Computed values

Calculations on CoPtAl2 (space group R3, No. 146) with BEEF-vdW (remark: doubtful: it includes the strain energy of another functional's geometry) yield an energy relative to the P21 ordering of -1.884 meV atom⁻¹.
Calculations on Pd2TeSeS2 (space group P1) (P1 order with 67% unlike pairs) with HSE06 (remark: doubtful: it includes the strain energy of another functional's geometry) yield an energy relative to the P21 ordering of 17.25 meV atom⁻¹.